{"formula": "hexagonal La2O3", "sg": "P-3m1", "case": "N on O's site next to a vacancy of O, charge 0, spin 1/2, on the O site with 6 La at a mean 2.73 Å and the O site with 4 La at a mean 2.39 Å, about Cs symmetry, nucleus: La with 6 O at 2.36 to 2.85 Å and 1 N at 2.41 Å, 5.49 Å from the atom with the most spin", "xc": "DFT-HSE06", "remark": "the isotropic part lacks core polarization", "isotropic part of the ¹³⁹La hyperfine tensor [MHz]": 13.4, "b(¹³⁹La) (A∥ = a_iso + 2b) [MHz]": 0.15}